* SeS2 (C2), +2% biaxial strain in the (010) plane: PBE+D3(BJ) unit-cell edge length a 7.276 Å, cell length b 4.181 Å, cell parameter along the c axis 9.498 Å, D_calc 3.289 g/cm3, nearest-neighbor distance averaged over all atoms 2.151 Å, minimum first-shell distance around Se 2.284 Å
* Cu2In2S3Se (C2): GGA-PBEsol unit-cell edge length a 12.49 Å, cell length b 5.555 Å, cell parameter along the c axis 5.553 Å, D_calc 5.114 g/cm3, nearest-neighbor distance averaged over all atoms 2.350 Å, cell angle beta (conventional cell) 116.3 deg
* PdNi6Al (P4/mmm), +1.6% biaxial strain in the (001) plane: GGA-PBEsol unit-cell edge length a 3.619 Å, cell parameter along the c axis 6.922 Å, D_calc 8.894 g/cm3, nearest-neighbor distance averaged over all atoms 2.486 Å, minimum first-shell distance around Pd 2.539 Å, longest Pd–neighbour distance in the first coordination sphere 2.559 Å
* GeCrTe3, sheet: GGA-PBE unit-cell edge length a 6.892 Å, nearest-neighbor distance averaged over all atoms 2.612 Å, out-of-plane distance between the outermost atoms 3.445 Å, minimum first-shell distance around Cr 2.773 Å, longest Cr–neighbour distance in the first coordination sphere 2.773 Å
* Ta2WPtSi4 (Pm), +1.5% uniaxial strain along [010]: GGA-PBE unit-cell edge length a 4.731 Å, cell length b 4.244 Å, cell parameter along the c axis 6.128 Å, D_calc 11.66 g/cm3, nearest-neighbor distance averaged over all atoms 2.502 Å, minimum first-shell distance around W 2.478 Å
* Ni (Fm-3m): GGA-PBE unit-cell edge length a 3.516 Å, D_calc 8.966 g/cm3, nearest-neighbor distance averaged over all atoms 2.487 Å, minimum pair distance r_min around Ni sites 2.487 Å [lab value: a = 3.52 Å (fcc, 298 K), density 8.8 g/cm³]
* Bi3InS3Se3 (R3m): PBE+D3(BJ) unit-cell edge length a 4.035 Å, cell parameter along the c axis 55.34 Å, D_calc 6.863 g/cm3, nearest-neighbor distance averaged over all atoms 2.788 Å, minimum first-shell distance around Bi 2.733 Å, longest Bi–neighbour distance in the first coordination sphere 3.063 Å
* PtNiTe2 (R3m): PBE+D3(BJ) unit-cell edge length a 3.877 Å, cell parameter along the c axis 18.96 Å, D_calc 10.27 g/cm3, nearest-neighbor distance averaged over all atoms 2.538 Å, minimum first-shell distance around Te 2.477 Å, longest Te–neighbour distance in the first coordination sphere 2.610 Å